{"formula": "3R-AgCrO₂", "observed": "density 6.63 g/cm³ (delafossite type)", "xc": "DFT-PBE", "density [g/cm³]": 6.57, "energy above competing phases [meV/atom]": 91, "cohesive energy [eV/atom]": 4.56}
{"formula": "Ac₂ThO₄Br₂", "sg": "P3̄m1", "xc": "r²SCAN+rVV10", "density [g/cm³]": 7.56, "energy above competing phases [meV/atom]": 145, "cohesive energy [eV/atom]": 6.66}
{"formula": "CoH₃AsO₆", "sg": "P2₁", "xc": "r²SCAN+rVV10", "density [g/cm³]": 4.17, "energy above competing phases [meV/atom]": 47, "cohesive energy [eV/atom]": 4.06}
{"formula": "PbFe2O4·H2O", "sg": "Cm", "xc": "r²SCAN+rVV10", "density [g/cm³]": 5.43, "cohesive energy [eV/atom]": 4.57}